First-principles data

the aqueous cleavage of the Ge-N bond of Ge(OH)3-NHGeH3 (a cluster model of germanium oxynitride) by H2O2 (keeping its O-O bond) (3 additional explicit H₂O, etchant at 1 mol L⁻¹, associative reaction path) was studied in ωB97M-V/C-PCM//B3LYP-D4 (remark: this method missed its lab check), where its Gibbs energy of the third reaction intermediate (adduct) minus the summed Gibbs energies of the individual reactants at 25 °C equals -6.3 kJ mol⁻¹, its Gibbs free energy of the fourth transition state (Ge-N bond cleavage) relative to the separated reactants at 25 °C equals 29.7 kJ mol⁻¹ and its ΔG of the product complex vs. separated reactants (25 °C) equals 4.8 kJ mol⁻¹. Within r²SCAN-D4/SMD//B3LYP-D4, aqueous-phase scission of the silicon–nitrogen bond in SiF3-N(CH3)2 (a molecular model for SiCN) by the HF2⁻ ion (3 additional explicit H₂O, etchant at 1 mol L⁻¹, associative reaction path) (remark: this method missed its lab check) is found to have a Gibbs energy of the third reaction intermediate (adduct) minus the summed Gibbs energies of the individual reactants at 25 °C of -116.0 kJ mol⁻¹, a Gibbs free energy of the fourth transition state (Si-N bond cleavage) relative to the separated reactants at 25 °C of -60.2 kJ mol⁻¹ and a ΔG of the product complex vs. separated reactants (25 °C) of -131.9 kJ mol⁻¹. Within ωB97M-V/C-PCM//B3LYP-D4, the Ge-O hydrolysis step in acidic wet etching of GeO2 (modeled by the Ge(OH)3-OGe(OH)3 cluster) with aqueous H3O⁺ (6 additional explicit H₂O, etchant at 1 mol L⁻¹, associative reaction path) (remark: this method missed its lab check; probably too high, as the hydronium must stay beside the bond) is found to have a Gibbs energy of the third reaction intermediate (adduct) minus the summed Gibbs energies of the individual reactants at 25 °C of 51.1 kJ mol⁻¹, a Gibbs free energy of the fourth transition state (Ge-O bond cleavage) relative to the separated reactants at 25 °C of 46.4 kJ mol⁻¹ and a ΔG of the product complex vs. separated reactants (25 °C) of 27.0 kJ mol⁻¹. the H3O⁺-promoted hydrolysis of the Si–N bond of the Si3N4 model cluster SiF3-NHSiH3 in water (6 additional explicit H₂O, etchant at 1 mol L⁻¹, associative reaction path) was studied in PBE0-D3(BJ)/SMD//B3LYP-D4 (remark: this method missed its lab check), where its Gibbs energy of the third reaction intermediate (adduct) minus the summed Gibbs energies of the individual reactants at 25 °C equals -5.4 kJ mol⁻¹ and its ΔG of the product complex vs. separated reactants (25 °C) equals -33.9 kJ mol⁻¹. the silicon nitride wet-etch step in which H2O cleaves the Si-N bond of the model cluster Si(NH2)2(OH)-NHSiH3 in aqueous solution (associative pathway in pure water, 4 extra explicit H2O) was studied in PBE0-D3(BJ)/SMD//B3LYP-D4 (remark: this method missed its lab check), where its Gibbs energy of the third reaction intermediate (adduct) minus the summed Gibbs energies of the individual reactants at 25 °C equals 25.2 kJ mol⁻¹, its relative Gibbs energy of intermediate 4 (adduct, 25 °C, separated reactants taken as zero) equals 13.4 kJ mol⁻¹, its Gibbs energy change from the separated reactants to the fifth transition state (Si–N bond rupture) at 25 °C equals 21.4 kJ mol⁻¹ and its ΔG of the product complex vs. separated reactants (25 °C) equals -43.8 kJ mol⁻¹. Within ωB97M-V/C-PCM//B3LYP-D4, the attack of H3PO4(aq) that breaks the Si–N bond of Si(NH2)2(OH)-NHSiH3 (a cluster representing silicon nitride) (2 additional explicit H₂O, etchant at 1 mol L⁻¹, associative reaction path) (remark: this method missed its lab check) is found to have a Gibbs energy of the third reaction intermediate (adduct) minus the summed Gibbs energies of the individual reactants at 25 °C of -38.5 kJ mol⁻¹, a Gibbs free energy of the fourth transition state (Si-N bond cleavage) relative to the separated reactants at 25 °C of -25.9 kJ mol⁻¹ and a ΔG of the product complex vs. separated reactants (25 °C) of -45.5 kJ mol⁻¹. Within ωB97M-V/SMD//B3LYP-D4, aqueous Si-O bond rupture in the Si(NH2)(OH)2-OSiH3 cluster model of Si oxynitride with H2F3⁻ as the etching species (3 additional explicit H₂O, etchant at 1 mol L⁻¹, associative reaction path) (remark: this method missed its lab check) is found to have a Gibbs energy of the third reaction intermediate (adduct) minus the summed Gibbs energies of the individual reactants at 25 °C of -31.3 kJ mol⁻¹, a Gibbs free energy of the fourth transition state (Si-O bond cleavage) relative to the separated reactants at 25 °C of -12.6 kJ mol⁻¹ and a ΔG of the product complex vs. separated reactants (25 °C) of -45.0 kJ mol⁻¹. the aqueous cleavage of the Zr-O bond of Zr(OSiH3)2(OH)-OSiH3 (a cluster model of a silicate of Zr) by HF2⁻ (3 further explicit waters, etchant at 1 mol/L, a path on which the metal first binds the new group) was studied in PBE0-D3(BJ)/SMD//B3LYP-D4 (remark: this method missed its lab check; includes the metal's uptake of water; the metal may hold too few waters; forms with a further bridge, which can be much lower, were left out), where its third-intermediate free energy relative to infinitely separated reactants (non-water ligand added to the metal, bond still intact, T = 25 °C) equals -56.3 kJ mol⁻¹, its Gibbs free energy of the fourth transition state (Zr-O bond cleavage) relative to the separated reactants at 25 °C equals -28.5 kJ mol⁻¹ and its ΔG of the product complex vs. separated reactants (25 °C) equals -53.4 kJ mol⁻¹. Within PBE0-D3(BJ)/SMD//B3LYP-D4, the Si-Ge bond-breaking step in wet etching of SiGe (modeled by the Si(OH)3-Ge(GeH3)3 cluster) by liquid water (associative pathway in pure water, 3 extra explicit H2O) (remark: this method missed its lab check) is found to have a relative Gibbs energy of IM3 at 25 °C (bond broken, new group bound to the center, separated reactants = 0) of 29.3 kJ mol⁻¹, a ΔG‡ of TS4 (H transfer) measured from the separated reactants at 25 °C of 34.8 kJ mol⁻¹ and a ΔG of the product complex vs. separated reactants (25 °C) of -65.4 kJ mol⁻¹. the Al(OH)2(H2O)-PH2 + H2O2 reaction in water (Al–P bond oxidation, cluster model of AlP) (3 extra explicit H2O, [etchant] = 1 M, multistep oxidation pathway) was studied in r²SCAN-D4/SMD//B3LYP-D4 (remark: this method missed its lab check; includes the metal's uptake of water; the metal may hold too few waters), where its third-intermediate free energy relative to infinitely separated reactants (non-water ligand added to the metal, bond still intact, T = 25 °C) equals -55.5 kJ mol⁻¹, its Gibbs energy of the fourth transition state relative to the separated reactants (P-O forms, Al-P breaks, O-O breaks and H transfer, 25 °C) equals -29.6 kJ/mol and its ΔG of the product complex vs. separated reactants (25 °C) equals -428.5 kJ mol⁻¹. the HF2⁻/NH4⁺-driven aqueous cleavage of the Si-N bond in the SiO_xN_y model cluster Si(OSiH3)(NH2)2-NHSiH3 (explicit solvation by 3 extra waters, 1 molar etchant in preassociated form, associative channel) was studied in r²SCAN-D4/SMD//B3LYP-D4 (remark: this method missed its lab check), where its Gibbs energy of the third reaction intermediate (adduct) minus the summed Gibbs energies of the individual reactants at 25 °C equals -62.5 kJ mol⁻¹, its free energy of TS4 (2 hydrogen transfers) relative to the isolated reactants at 25 °C equals -23.9 kJ mol⁻¹, its relative Gibbs energy of intermediate 4 (adduct, 25 °C, separated reactants taken as zero) equals -27.4 kJ mol⁻¹, its Gibbs energy change from the separated reactants to the fifth transition state (Si–N bond rupture) at 25 °C equals -9.4 kJ mol⁻¹ and its ΔG of the product complex vs. separated reactants (25 °C) equals -97.6 kJ mol⁻¹. Within r²SCAN-D4/SMD//B3LYP-D4, Si–O bond cleavage in Si(OSiH3)3-OH (a cluster model of SiO2) by NH3 in aqueous solution (3 additional explicit H₂O, etchant at 1 mol L⁻¹, associative reaction path) (remark: this method missed its lab check; a structure keeps a stray imaginary mode) is found to have a Gibbs energy of the third reaction intermediate (adduct) minus the summed Gibbs energies of the individual reactants at 25 °C of 98.3 kJ mol⁻¹. the breaking of the Si–N bond of Si(NH2)2-NH by a water molecule with the aid of H3PO4 in aqueous medium (silicon nitride modeled as the ring cluster Si(NH2)2NH(SiH2NH)3) (3 additional explicit H₂O, etchant at 1 mol L⁻¹, associative reaction path) was studied in ωB97M-V/SMD//B3LYP-D4 (remark: this method missed its lab check), where its Gibbs energy of the third reaction intermediate (adduct) minus the summed Gibbs energies of the individual reactants at 25 °C equals -17.9 kJ mol⁻¹, its relative Gibbs energy of intermediate 4 (adduct, 25 °C, separated reactants taken as zero) equals -26.3 kJ mol⁻¹, its Gibbs energy change from the separated reactants to the fifth transition state (Si–O bond rupture) at 25 °C equals 3.6 kJ mol⁻¹, its relative free energy ΔG of the adduct IM5 at 25 °C (separated reactants taken as zero) equals -52.1 kJ mol⁻¹, its ΔG(TS6) vs. separated reactants, H transfer, T = 25 °C equals -24.2 kJ mol⁻¹ and its free-energy change for forming the sixth intermediate (adduct) from the separated reactants at 25 °C equals -30.7 kJ mol⁻¹. Within LC-ωPBE-D3(BJ)/SMD//B3LYP-D4, the AlCl2(H2O)-AsH2 + H2O2 reaction in water (Al–As bond oxidation, cluster model of AlAs) (3 extra explicit H2O, [etchant] = 1 M, multistep oxidation pathway) (remark: this method missed its lab check; includes the metal's uptake of water; the metal may hold too few waters) is found to have a third-intermediate free energy relative to infinitely separated reactants (non-water ligand added to the metal, bond still intact, T = 25 °C) of -44.1 kJ mol⁻¹, a Gibbs energy of the fourth transition state relative to the separated reactants (As-O forms, Al-As breaks and O-O breaks, 25 °C) of 55.1 kJ/mol and a ΔG of the product complex vs. separated reactants (25 °C) of -396.6 kJ mol⁻¹.